Computed values

According to SevenNet-l3i5 (machine-learned potential), PNbO4 in Cmcm (remark: doubtful: it relaxed to a cell whose proportions differ from the given one's by over 8%) has a frequency of the lowest Γ-point optical mode (negative values denote imaginary frequencies) of -120.5 1/cm. According to r2SCAN+D3(BJ), triclinic As₄O₇ in P1̄ has a frequency of the lowest Γ-point optical mode (negative values denote imaginary frequencies) of 50.04 1/cm. According to r2SCAN+D3(BJ), monoclinic ordered ScOI₀.₇₅Br₀.₂₅ in Cm has a frequency of the lowest Γ-point optical mode (negative values denote imaginary frequencies) of 26.09 1/cm. At the vdW-DF3-opt2 level, InAl2NAs2 in P3m1 shows a frequency of the lowest Γ-point optical mode (negative values denote imaginary frequencies) of 52.85 1/cm. At the LDA level, monoclinic AuGaS₂ in Cc shows a frequency of the lowest Γ-point optical mode (negative values denote imaginary frequencies) of 54.18 1/cm. At the HSE06 level, W2RhCo in I4/mmm shows a frequency of the lowest Γ-point optical mode (negative values denote imaginary frequencies) of 149.5 1/cm. At the GGA-PBEsol level, tetragonal IrTaO₄ in I4₁md shows a frequency of the lowest Γ-point optical mode (negative values denote imaginary frequencies) of 118.8 1/cm. At the r²SCAN level, post-perovskite calcium metastannate (+2% uniaxial strain along [100]) shows a frequency of the lowest Γ-point optical mode (negative values denote imaginary frequencies) of 88.06 1/cm, a direction-averaged optical dielectric constant of 3.962 and a long-wavelength index of refraction (isotropic average) of 1.990. According to GGA-PBEsol, cubic ordered Ti₀.₅Zr₀.₅Mo₂ in F4̄3m has a frequency of the lowest Γ-point optical mode (negative values denote imaginary frequencies) of 168.4 1/cm. At the r²SCAN level, orthorhombic Nb₂Ni₃ in Immm (on the lattice of Nb2Pt3) shows a frequency of the lowest Γ-point optical mode (negative values denote imaginary frequencies) of 62.67 1/cm. According to r²SCAN, tetragonal ordered In₀.₅Ga₀.₂₅Al₀.₂₅As in I4̄ has a frequency of the lowest Γ-point optical mode (negative values denote imaginary frequencies) of 65.89 1/cm, an average lattice thermal conductivity at 300 K of 17.60 W/m-K, a phonon thermal conductivity perpendicular to the c-axis at 300 K of 18.04 W/m-K, a c-axis κ_lat at 300 K of 16.72 W/m-K and an orientation-averaged phonon thermal conductivity at 300 K for isotopically pure material of 17.66 W/m-K. At the r²SCAN level, tetragonal TiIrCoGe in I4̄m2 (+2% uniaxial strain along [001]) shows a frequency of the lowest Γ-point optical mode (negative values denote imaginary frequencies) of 120.1 1/cm.